Q: What does r2SCAN+rVV10 give for NbWHfTiO8 (space group Pm) (remark: doubtful: it includes the strain energy of another functional's geometry)?
A: The energy of mixing from NbWTi2O8 and NbWHf2O8 in the Pm structure is 7.557 meV/atom.